Calculated properties

Compound; Space group; Case; Method; Remark; Largest displacement of a host atom [Å]
In₅P₄Sb; Cm; neutral antimony self-interstitial, 30 atoms per supercell; r2SCAN meta-GGA; -; 2.587
Sr3Ga2As4; C2/c; neutral Ga interstitial, 36-atom cell; r2SCAN meta-GGA; -; 0.199
B₄MoNbTa₂; Amm2; neutral boron vacancy (site 3 of 3), 24 atoms per supercell; r2SCAN meta-GGA; -; 0.048
Sc4ZrCu; P4/mmm; neutral N interstitial, 24-atom cell; r2SCAN meta-GGA; -; 0.208
F₆HgMn; R-3; neutral interstitial hydrogen, 32 atoms per supercell; r2SCAN meta-GGA; -; 0.550
NbWMo14; P4/mmm; neutral H interstitial, 32-atom cell; r2SCAN meta-GGA; -; 0.076
SnGeSi2O8; P-4; neutral O vacancy (next to 1 Si), 24-atom cell; HSE06 hybrid DFT; -; 0.529
CsTaP2O8; C2/m; neutral P interstitial, 48-atom cell; r2SCAN meta-GGA; -; 1.742
CuGa₄InSe₈; P-42m; neutral gallium self-interstitial, 28 atoms per supercell; r2SCAN meta-GGA; -; 1.676
Cs₂Pb₂STe₂; C2/m; neutral cesium vacancy, 28 atoms per supercell; r2SCAN meta-GGA; -; 0.512
O₆RuScSr₂; R-3; neutral oxygen self-interstitial, 30 atoms per supercell; r2SCAN meta-GGA; not the ground state; 0.893
CsF₆GaSn; P1; neutral gallium self-interstitial, 27 atoms per supercell; DFT (PBEsol); -; 0.830
ScZr4N; P-1; neutral H interstitial, 36-atom cell; r2SCAN meta-GGA; -; 0.054
Ag₃Cu; P4/nmm; neutral copper self-interstitial, 32 atoms per supercell; r2SCAN meta-GGA; -; 0.800
CuGaHg₂Te₄; I-4; neutral copper self-interstitial, 32 atoms per supercell; r2SCAN meta-GGA; -; 0.407
Ba4Ag3Cu; Pmm2; neutral Ag-on-Cu antisite, 32-atom cell; r2SCAN meta-GGA; -; 0.088